Computed values

HfTaC2 (space group Cm) (-1% biaxial strain in the (001) plane) was studied in MACE-MPA-0 (machine-learned potential), where its strain energy E_s equals 5.464 meV per atom and its mean in-plane normal stress in the tension-positive convention equals -7.543 GPa.
Within DFT-PBEsol, SrPbZrTiO6 (space group Pmm2) (on the lattice of BaSrZrTiO6) is found to have a ⟨d_NN⟩ of 2.064 Å and an average distance from the Pb site to its 12 nearest neighbors of 2.916 Å.
Within DFT-PBEsol, EuPb3 (space group P4/mmm) (+3.6% shear strain between [110] and [001]) is found to have a ⟨d_NN⟩ of 3.380 Å, a shortest bond length from Eu to its first coordination sphere of 3.380 Å and a largest Eu–ligand distance in the first coordination shell of 3.468 Å.
An isolated sheet of HfTiS2Se2 was studied in HSE03, where its theoretical smallest direct gap equals 0.723 eV.
Within DFT-PBEsol, Cr5B3 (space group I4/mcm) (-1.2% uniaxial strain along [001]) is found to have a density of states within about 0.4 eV of the Fermi energy of 0.767 states/eV per atom.
Within PET-MAD-S 1.6 (machine-learned potential), Sc2GeHfO7 (space group Cm) is found to have an atomic volume of 13.5 Å3/atom.
lithium scandate (space group P4_12_12) was studied in MACE-MPA-0 (machine-learned potential), where its elastic stiffness coefficient c44 equals 21.54 GPa and its Voigt-Reuss-Hill Poisson ratio ν_VRH equals 0.352.
Within DFT-PBEsol, Ag3In (space group Cmmm) is found to have a ΔE_f of 0.07 eV per atom.
Within DFT (r2SCAN), KFeP3O9 (space group R3) is found to have a max. atomic spin moment m_s of 3.680 μ_B.
Within GFN1-xTB (tight binding), TaW2MoS8 (space group Pmm2) is found to have a softest optical mode frequency at q = 0 (negative if unstable) of 20.78 cm⁻¹.
Within PET-MAD-S 1.6 (machine-learned potential), PbMgS2 (space group R3m) (remark: without LO-TO splitting) is found to have a highest phonon wavenumber at q = 0 (without LO–TO splitting) of 347 cm⁻¹.
Within DFT-PBE, HfTiN2 (space group P-6m2) (-3% biaxial strain in the (11-20) plane, other dimensions held) is found to have a density of states within about 0.2 eV of the Fermi energy of 0.221 states/eV per atom.
Within DFT (LDA), CsCl-type MgSc (started as CsCl type) is found to have a density of states within about 0.4 eV of the Fermi energy of 1.136 states/eV per atom.
Li2Eu3Ni6 (space group Im-3m) was studied in PBE+U, where its lattice parameter a equals 9.020 Å.
Ga4TeSe2S (space group P3m1) (on the lattice of Al4TeSe2S) was studied in PBE0@PBE, where its theoretical band gap E_g equals 1.65 eV.
WMo2S6 (space group P3m1) (-2% uniaxial strain along [11-20]) was studied in PBE+D3(BJ), where its m_h* (harmonic average over directions) equals 0.716 m_e, its strain energy E_s equals 5.264 meV per atom and its uniaxial stress (tension positive) equals -4.853 GPa.